* La2RhSe (R-3m, no. 166), Cl_Se center, 1/7 substitution: DFT (PBEsol) average DOS within approximately ±0.4 eV of the Fermi level 0.517 states/eV per atom
* LiNbO3-type MgTiO3 (R3c), P substituting for Mg, 1 in 8: MACE-MPA-0 (machine-learned potential) energy of substitution 5.0 eV